Computed values

- interstitial fluorine at the coincidence boundary between Al₃Sc(111) and the N-terminated (0001) surface of WC-type TaN, one solute atom per 0.87 nm², matched at 1:4 surface cells, rotated by 0°, TaN strained by -1.6% and -1.6%: r²SCAN (remark: not checked against measurements; an idealized interface, with no sites tried inside the TaN; the fracture surfaces are metastable; the conductor would break within itself first) free-surface segregation energy from an interstitial site in bulk Al₃Sc (negative if bound), solute on the Al₃Sc fracture surface -2.57 eV